Calculated properties

Li₂TaSbO₆ (space group R3); DFT-PBE; C13 89.56 GPa; C33 275.9 GPa; C44 116.6 GPa; polycrystalline Poisson's ratio ν (Hill average) 0.202; longitudinal sound speed in the polycrystalline material 6.505 km s⁻¹; transverse acoustic velocity vT in polycrystalline form 3.975 km s⁻¹
HfTaC2 (space group P4/mmm); DFT-PBE; C13 123.2 GPa; C33 596.1 GPa; C44 184.9 GPa
Nb₂SiN (space group P4/mmm); DFT-PBEsol; C13 90.56 GPa; C33 427.9 GPa; C44 66.81 GPa; polycrystalline Poisson's ratio ν (Hill average) 0.291; longitudinal sound speed in the polycrystalline material 7.063 km s⁻¹; transverse acoustic velocity vT in polycrystalline form 3.837 km s⁻¹
ordered WGe₀.₅Si₀.₅ (space group P-6m2); DFT (r2SCAN); C13 190.8 GPa; C33 420.4 GPa; C44 203.7 GPa; polycrystalline Poisson's ratio ν (Hill average) 0.274; longitudinal sound speed in the polycrystalline material 5.457 km s⁻¹; transverse acoustic velocity vT in polycrystalline form 3.047 km s⁻¹
GaB2N2P (space group P3m1), on the lattice of AlB2N2P; DFT (r2SCAN); C13 104.5 GPa; C33 604.1 GPa; C44 139.7 GPa; polycrystalline Poisson's ratio ν (Hill average) 0.264; longitudinal sound speed in the polycrystalline material 9.810 km s⁻¹; transverse acoustic velocity vT in polycrystalline form 5.557 km s⁻¹
YInO₃ (space group R3c); DFT-PBEsol; C13 102.7 GPa; C33 175.9 GPa; C44 58.06 GPa; polycrystalline Poisson's ratio ν (Hill average) 0.331; longitudinal sound speed in the polycrystalline material 6.043 km s⁻¹; transverse acoustic velocity vT in polycrystalline form 3.036 km s⁻¹
Sr₃SeTe₂ (space group P-6m2); DFT-PBEsol; C13 22.17 GPa; C33 79.05 GPa; C44 23.70 GPa; polycrystalline Poisson's ratio ν (Hill average) 0.260; longitudinal sound speed in the polycrystalline material 3.696 km s⁻¹; transverse acoustic velocity vT in polycrystalline form 2.105 km s⁻¹
InGaS2 (space group P-6m2); PBE+D3(BJ); C13 12.95 GPa; C33 37.44 GPa; C44 10.66 GPa